When Ir3Ti5C (space group P6_3/mcm, no. 193) is calculated with r²SCAN, the formation enthalpy is -0.80 eV per atom.

When PtMg2H4 (space group I4/mmm, no. 139) is calculated with r2SCANh, the density ρ is 5.73 g/cm3 and the E_compound − E_competing phases is 20 meV/atom.

When Pd3MnO4 (space group P-43n, no. 218) is calculated with r2SCAN+U, the cell volume per atom is 11.7 Å3/atom.

When CdHgGd (space group P6_3/mmc, no. 194) is calculated with GGA-PBE, the magnetic moment per atom is 2.45 μ_B/atom.

When CrNbVO6 (space group P312) is calculated with GGA-PBE, the density ρ is 5.12 g/cm3, the E_compound − E_competing phases is 113 meV/atom, the cohesive energy of the solid is 6.18 eV per atom and the N(E_F) is 0.34 per eV per atom.

When Fe5(OH)2F8 (space group Cm) is calculated with r2SCAN+U (remark: the magnetic order is undecided), the magnetic moment per atom is 0.00 μ_B/atom.

We ran r²SCAN on Co2MnAs (space group Cmcm, no. 63) and found that its cell volume per atom is 12.8 Å3/atom.

We ran r²SCAN on Cr3MnNaS6 (space group C2, no. 5) and found that its largest atomic magnetic moment is 4.38 μ_B, its spontaneous magnetization is 0.83 T and its energy gain of the FM state over the most stable alternative spin configuration is 9 meV per magnetic atom.